DFT results

compound; case; method; remark; result
complex of Al(C2H5)F2 with Zn(C2H5)F formed when AlF3 and Zn(C2H5)2 exchange ligands in the gas phase; multiplicity: singlet; ωB97X-D3(BJ); -; "aluminum–fluorine distance for the bond that the reaction cleaves 1.79 Å; Mayer bond order for the aluminum–fluorine bond that undergoes cleavage in the reaction 0.63; zinc–carbon distance for the bond that the reaction cleaves 4.20 Å; Mayer bond order for the zinc–carbon bond that undergoes cleavage in the reaction 0.00; d(Al–C) for the bond formed by the reaction 1.94 Å; Mayer bond index of the Al-C bond that the reaction creates 1.05"
gaseous AlF3(thf); name: trifluoro(tetrahydrofuran)aluminium; ωB97X-D3(BJ); -; "center-to-ligand Al-F separation 1.661 Å; distance between Al and O 1.883 Å; smallest angle between two Al–F bonds at the same Al atom 115 deg; largest angle subtended at Al by two F atoms 119 deg; minimum F-Al-O angle 100 deg; widest F–Al–O angle 102 deg"
gas-phase adduct of AlF3 with SiH4 preceding the silylation step that forms Al(SiH3)F2 and HF; multiplicity: singlet; ωB97X-D3(BJ); -; "aluminum–fluorine distance for the bond that the reaction cleaves 1.65 Å; Mayer bond order for the aluminum–fluorine bond that undergoes cleavage in the reaction 1.11; hydrogen–silicon distance for the bond that the reaction cleaves 1.52 Å; Mayer bond order for the hydrogen–silicon bond that undergoes cleavage in the reaction 0.71; d(Al–Si) for the bond formed by the reaction 2.95 Å; Mayer bond index of the Al-Si bond that the reaction creates 0.17"
gas-phase ligand-exchange TS for AlF3 + SiH2Cl2 → AlHF2 + SiHCl2F; singlet PES; ωB97X-D3(BJ); -; "d(Al–F) of the breaking bond 1.78 Å; Mayer bond order (MBO) of the Al–F bond being broken 0.65; d(Si–H) of the breaking bond 1.68 Å; Mayer bond order (MBO) of the Si–H bond being broken 0.49; Al-H distance (forming bond) 1.67 Å; Mayer bond index for the forming Al-H bond 0.48"
intermediate minimum on the potential energy surface for the gas-phase ligand exchange ZrF4 + AlH3 → ZrHF3 + AlH2F; singlet, both breaking and forming bonds present; ωB97X-D3(BJ); -; "d(Al–F) for the bond formed by the reaction 1.81 Å; Mayer bond index of the Al-F bond that the reaction creates 0.60"
gas-phase adduct of AlF3 with N2H4 preceding protonolysis to Al(NH2NH)F2 and HF; multiplicity: singlet; ωB97X-D3(BJ); -; "aluminum–fluorine distance for the bond that the reaction cleaves 1.67 Å; Mayer bond order for the aluminum–fluorine bond that undergoes cleavage in the reaction 1.02; hydrogen–nitrogen distance for the bond that the reaction cleaves 1.02 Å; Mayer bond order for the hydrogen–nitrogen bond that undergoes cleavage in the reaction 0.97; d(Al–N) for the bond formed by the reaction 2.00 Å; Mayer bond index of the Al-N bond that the reaction creates 0.63"
gas-phase ligand-exchange TS for MoO2F2 + AlH3 → MoH(O)2F + AlH2F; reaction step 2 of 2 on the singlet potential energy surface; ωB97X-D3(BJ); -; "d(Al–F) for the bond formed by the reaction 1.72 Å; Mayer bond index of the Al-F bond that the reaction creates 0.80"
pre-reactive complex for gas-phase ligand exchange between TaF5 and AlH(CH3)2 to form TaHF4 and Al(CH3)2F; multiplicity: singlet; ωB97X-D3(BJ); -; "d(Al–F) for the bond formed by the reaction 1.81 Å; Mayer bond index of the Al-F bond that the reaction creates 0.57"
gaseous AlF2⁺; singlet, cation of: aluminium difluoride; ωB97X-D3(BJ); -; "center-to-ligand Al-F separation 1.592 Å; fluorine–aluminum–fluorine angle 180 deg"
gaseous AlFCl; name: chlorofluoroaluminium; ωB97X-D3(BJ); -; "distance between Al and F 1.654 Å; distance between Al and Cl 2.098 Å; bond angle ∠(Cl–Al–F) 118 deg"
an intermediate of the gas-phase ligand exchange SiF4 + AlH(CH3)2 → SiHF3 + Al(CH3)2F; singlet, with both the old and the new bonds; ωB97X-D3(BJ); -; "d(Al–F) for the bond formed by the reaction 1.90 Å; Mayer bond index of the Al-F bond that the reaction creates 0.46"
gas-phase ligand-exchange TS for MoOF4 + Al(CH3)3 → MoO(CH3)F3 + Al(CH3)2F; reaction step 2 of 2 on the singlet potential energy surface; ωB97X-D3(BJ); -; "d(Al–F) for the bond formed by the reaction 1.71 Å; Mayer bond index of the Al-F bond that the reaction creates 0.79"
complex of Ir(C2H5)F5 with Al(C2H5)2F formed when IrF6 and Al(C2H5)3 exchange ligands in the gas phase; multiplicity = 4; ωB97X-D3(BJ); -; "d(Al–F) for the bond formed by the reaction 1.67 Å; Mayer bond index of the Al-F bond that the reaction creates 1.07"
intermediate of the gas-phase ligand exchange NbF5 + Al(N(CH3)2)3 → Nb(N(CH3)2)F4 + Al(N(CH3)2)2F; singlet, both breaking and forming bonds present; ωB97X-D3(BJ); -; "d(Al–F) for the bond formed by the reaction 1.81 Å; Mayer bond index of the Al-F bond that the reaction creates 0.59"
pre-reactive complex for gas-phase ligand exchange between IrF6 and AlH3 to form IrHF5 and AlH2F; multiplicity = 4; ωB97X-D3(BJ); a structure keeps a stray imaginary mode; "d(Al–F) for the bond formed by the reaction 1.87 Å; Mayer bond index of the Al-F bond that the reaction creates 0.57"
exchange reaction MoOF4(g) + AlH3(g) → MoH(O)F3(g) + AlH2F(g); -; ωB97X-D3(BJ); -; "length of the newly formed Al–F bond in the second product 1.66 Å; BO_Mayer(Al–F) of the new bond in product 2 1.08; Al Hirshfeld charge (product 2) 0.61 e"
the product complex of the gas-phase ligand exchange TiF4 + AlCl3 → TiClF3 + AlCl2F; singlet; ωB97X-D3(BJ); -; "d(Al–F) for the bond formed by the reaction 1.78 Å; Mayer bond index of the Al-F bond that the reaction creates 0.67"
the product complex of the gas-phase ligand exchange GaF3 + Al(CH3)3 → Ga(CH3)F2 + Al(CH3)2F; singlet; ωB97X-D3(BJ); -; "d(Al–F) for the bond formed by the reaction 1.83 Å; Mayer bond index of the Al-F bond that the reaction creates 0.58"
intermediate minimum on the potential energy surface for the gas-phase ligand exchange MoO2F2 + AlH(CH3)2 → MoH(O)2F + Al(CH3)2F; singlet, both breaking and forming bonds present; ωB97X-D3(BJ); -; "d(Al–F) for the bond formed by the reaction 1.80 Å; Mayer bond index of the Al-F bond that the reaction creates 0.61"
intermediate minimum on the potential energy surface for the gas-phase ligand exchange GaF3 + AlCl3 → GaClF2 + AlCl2F; singlet, both breaking and forming bonds present; ωB97X-D3(BJ); -; "d(Al–F) for the bond formed by the reaction 1.78 Å; Mayer bond index of the Al-F bond that the reaction creates 0.69"
gaseous AlF3(CO)⁻; doublet, anion of: carbonyltrifluoroaluminium; ωB97X-D3(BJ); -; "center-to-ligand Al-F separation 1.692 Å; distance between Al and C 2.037 Å; minimum C-Al-F angle 105 deg; widest C–Al–F angle 114 deg; smallest angle between two Al–F bonds at the same Al atom 110 deg; largest angle subtended at Al by two F atoms 112 deg"
gaseous AlF3(SMe2); name: (dimethyl sulfide)trifluoroaluminium; ωB97X-D3(BJ); -; "center-to-ligand Al-F separation 1.669 Å; distance between Al and S 2.367 Å; smallest angle between two Al–F bonds at the same Al atom 115 deg; largest angle subtended at Al by two F atoms 119 deg; minimum F-Al-S angle 99 deg; widest F–Al–S angle 101 deg"
product complex of the gas-phase ligand exchange TaF5 + Al(N(CH3)2)3 → Ta(N(CH3)2)F4 + Al(N(CH3)2)2F; multiplicity: singlet; ωB97X-D3(BJ); -; "d(Al–F) for the bond formed by the reaction 1.68 Å; Mayer bond index of the Al-F bond that the reaction creates 1.10"
the product complex of the gas-phase ligand exchange MoOF4 + Al(CH3)2Cl → MoOClF3 + Al(CH3)2F; singlet; ωB97X-V; -; "d(Al–F) for the bond formed by the reaction 1.80 Å; Mayer bond index of the Al-F bond that the reaction creates 0.61"
intermediate of the gas-phase ligand exchange TaF5 + Al(N(CH3)2)3 → Ta(N(CH3)2)F4 + Al(N(CH3)2)2F; singlet, both breaking and forming bonds present; ωB97X-D3(BJ); -; "d(Al–F) for the bond formed by the reaction 1.83 Å; Mayer bond index of the Al-F bond that the reaction creates 0.55"
the product complex of the gas-phase ligand exchange GaF3 + AlH(CH3)2 → GaHF2 + Al(CH3)2F; singlet; ωB97X-D3(BJ); -; "d(Al–F) for the bond formed by the reaction 1.84 Å; Mayer bond index of the Al-F bond that the reaction creates 0.56"
complex of WH(O)F3 with Al(CH3)2F formed when WOF4 and AlH(CH3)2 exchange ligands in the gas phase; multiplicity: singlet; ωB97X-V; -; "d(Al–F) for the bond formed by the reaction 1.80 Å; Mayer bond index of the Al-F bond that the reaction creates 0.65"
gas-phase adduct of AlF3 with CH3OH preceding protonolysis to Al(CH3O)F2 and HF; multiplicity: singlet; ωB97X-D3(BJ); -; "aluminum–fluorine distance for the bond that the reaction cleaves 1.66 Å; Mayer bond order for the aluminum–fluorine bond that undergoes cleavage in the reaction 1.07; hydrogen–oxygen distance for the bond that the reaction cleaves 0.97 Å; Mayer bond order for the hydrogen–oxygen bond that undergoes cleavage in the reaction 0.93; d(Al–O) for the bond formed by the reaction 1.91 Å; Mayer bond index of the Al-O bond that the reaction creates 0.55"
gas-phase ligand-exchange TS for RuOF4 + Al(CH3)3 → RuO(CH3)F3 + Al(CH3)2F; singlet PES; ωB97X-V; -; "Al-F distance (forming bond) 1.98 Å; Mayer bond index for the forming Al-F bond 0.31"
complex of ZrHF3 with AlH2F formed when ZrF4 and AlH3 exchange ligands in the gas phase; multiplicity: singlet; ωB97X-D3(BJ); -; "d(Al–F) for the bond formed by the reaction 1.81 Å; Mayer bond index of the Al-F bond that the reaction creates 0.62"
intermediate minimum on the potential energy surface for the gas-phase ligand exchange MoO2F2 + AlI3 → MoO2FI + AlFI2; singlet, both breaking and forming bonds present; ωB97X-D3(BJ); -; "d(Al–F) for the bond formed by the reaction 1.74 Å; Mayer bond index of the Al-F bond that the reaction creates 0.74"
gaseous AlF3(OMe2); -; PBE0-D3(BJ); -; "Al-F bond length (central atom to ligand) 1.654 Å; Al-O bond length (central atom to ligand) 1.898 Å; IAO charge on the central Al 1.65 e; QTAIM charge on the central Al 2.58 e"